{"compound": "Si3As3N(0001)", "space_group": "P63/m", "system": "5.7-Å-thick slab", "method": "PBEsol+D3(BJ)", "remark": "doubtful: it includes the strain energy of another functional's geometry", "surface energy [J/m2]": 0.60}